Computed values

With SevenNet-0 (machine-learned potential), we obtain for CdHOF (Pmn21) a ΔEf of -1.54 eV/atom.